Sn2Pt4YCa (P-6m2, no. 187), neutral Pt monovacancy (next to 1 Ca, 4 Pt, 3 Sn and 3 Y), 32-atom cell, from the pure elements by DFT-PBEsol → defect formation enthalpy ΔHf 1.53 eV
In6Au3Ba3Si2Ge (Fmm2, no. 42) by DFT (r2SCAN) → density of states within about 0.4 eV of the Fermi energy 0.331 states/eV per atom, ΔE_mix vs. I4mm BaAuIn2Ge and I4mm BaAuIn2Si 0.130 meV atom⁻¹
Ta3Ir5 (Cmmm), neutral Ir vacancy (site 1 of 3), 32-atom cell by DFT (LDA) → density of states within about 0.4 eV of the Fermi energy 0.701 states/eV per atom
lanthanum diarsenide (LaAs2) (P2_1/c, no. 14), (001)-oriented surface, 5.1 Å film by PET-MAD-S 1.6 (machine-learned potential) → surface energy 0.99 J/m²